DFT results

Formula; Symmetry; Case; Method; Result
Bi3Er5; Pnma, No. 62; -; r2SCAN+rVV10; Er–Bi nearest-neighbor distance 3.05 Å
C4H3KN2O4; C2/c, No. 15; -; r2SCAN+rVV10 shifted to the HSE06 gap; "589 nm refractive index for polarization 33° off the c-axis 1.48; principal refractive index at 589 nm (23° from a) 1.87; refractive index n along [010] at λ = 589 nm 1.96"
EuInRh; Pnma, No. 62; 151Eu Mössbauer parameters; r2SCAN meta-GGA; "Eu Mössbauer isomer shift with respect to EuF3 -5.4 mm/s; Mössbauer quadrupole coupling of europium 7.61 mm/s; principal component of the electric field gradient at the europium site 6.06 ×10²¹ V/m²; EFG asymmetry (Eu) 0.13"
BaCl8Ga2U; Pmmm, No. 47; -; r2SCAN+rVV10; "energy above hull (E_hull) 132 meV/atom; cohesive energy per atom 3.95 eV atom⁻¹; crystal density 3.93 g cm⁻³; E_form (SOC) -1.883 eV atom⁻¹"
Ag2F4Pd; P21/c, No. 14; -; r2SCAN meta-GGA; E_form -1.29 eV atom⁻¹
Eu2NiH6; I4/mmm; -; r2SCAN meta-GGA; "volume-specific absorption cross-section σ_abs/V of a small sphere in H₂O (400–700 nm) 13 μm²/μm³; volume-specific absorption cross-section σ_abs/V of a small sphere in H₂O (700–1350 nm) 24 μm²/μm³"
La3MgN3; P4/mmm, No. 123; -; r2SCAN meta-GGA; N(E_F) 0.41 per eV per atom
Ba2InSn3; Cm, No. 8; -; r2SCAN meta-GGA; "average Bader volume of Ba 30.8 Å3; average Bader volume of In 35.2 Å3; average Bader volume of Sn 39.3 Å3"
Cs3O9PbPu2; Cm, No. 8; -; r2SCAN meta-GGA; volume per atom 18.7 A^3/atom
CuF6Sr2; Pba2, No. 32; -; r2SCAN+U; "Cu–F nearest-neighbor distance 1.89 Å; Sr–F nearest-neighbor distance 2.43 Å"
KN3O11Pu; C2/c, No. 15; -; r2SCAN shifted to the HSE06 gap; "principal refractive index at 589 nm (32° from a) 1.63; 589 nm refractive index for polarization 58° off the c-axis 1.77; refractive index n along [010] at λ = 589 nm 1.78"
Ti2V(PO4)3; R-3c; -; r2SCAN+U; "magnitude of the V quadrupole coupling constant 1.14 MHz; frequency of the uppermost V NQR line 0.244 MHz; principal component of the electric field gradient at the phosphorus site 1.04 ×10²¹ V/m²; EFG asymmetry (P) 0.53"
MoRu3Y2; R-3m, No. 166; -; r2SCAN meta-GGA; "average Bader volume of Y 14.5 Å3; average Bader volume of Mo 17.3 Å3; average Bader volume of Ru 20.9 Å3"
Ba6Ge2NO; Fm-3m, No. 225; -; r2SCAN+rVV10; "Ba–N nearest-neighbor distance 2.68 Å; Ba–O nearest-neighbor distance 2.71 Å; Ba–Ge nearest-neighbor distance 3.81 Å"
Al2P2Se6; R3, No. 146; -; r2SCAN+rVV10 shifted to the HSE06 gap; "RI (long-wavelength limit) 3.11; electronic contribution to the dielectric constant 9.64; refractive index at 589 nm 4.03; Δn(λ → ∞) 0.676; birefringence Δn at 589 nm 1.579; direct absorption onset at α = 1 μm⁻¹ 1.68 eV"
Br4FFr5; I4, No. 79; -; r2SCAN+rVV10; "per-atom electron population of the occupied Br(4p) states 5.8; Br 4p-band center vs. VBM (occupied states) -0.33 eV; per-atom electron population of the occupied F(2p) states 5.8; F 2p-band center vs. VBM (occupied states) -1.07 eV"